First-principles data

P4/mmm MnIr(110) on P63/mmc YCuO2(10-10); r²SCAN+rVV10 with HSE06 band edges (remark: this method failed a lab check: a barrier's change between two metals on one substrate); Ec − EF at the interface: 2.02 eV; EF − Ev at the interface: 1.90 eV
Si in place of In at the interface of Au(001) on InP(001), 1.43×10¹⁴ per cm²; r²SCAN (remark: a nearly equal site gives another shift; the Fermi level reaches a band edge; an idealized interface; this method failed its lab check on Si and Ge); barrier height for electrons (ΦB,n): -0.18 eV; p-type Schottky barrier height: 1.21 eV
FeAl on c-BN(001); r²SCAN with HSE06 band edges (remark: this method failed its lab check); Ec − EF at the interface: 2.94 eV; EF − Ev at the interface: 2.85 eV
Fm-3m Ir(111)/P63mc CdS(10-10) interface; r²SCAN+rVV10 with HSE06 band edges (remark: this method failed a lab check: a barrier's change between two metals on one substrate); Ec − EF at the interface: 0.29 eV; EF − Ev at the interface: 1.90 eV
P4/mmm TiAl(101) on C2/c YNbO4(22-1); r²SCAN+rVV10 with HSE06 band edges (remark: this method failed a lab check: a barrier's change between two metals on one substrate); Ec − EF at the interface: 1.01 eV; EF − Ev at the interface: 4.17 eV
Ge(110) with a TiGa3 overlayer; r²SCAN with HSE06 band edges (remark: this method failed its lab check); Ec − EF at the interface: 0.57 eV; EF − Ev at the interface: 0.09 eV
a-B0.6Zn0.4O0.79N0.34 in contact with Si; r²SCAN with hybrid band edges (remark: a learned potential made the glass; this method failed its lab check); conduction band offset of the insulator with respect to the semiconductor: 1.732 eV; valence band offset of the semiconductor with respect to the insulator: 2.563 eV
diamond(001) with a TaSn2 overlayer; r²SCAN with HSE06 band edges (remark: this method failed its lab check); Ec − EF at the interface: 4.12 eV; EF − Ev at the interface: 1.18 eV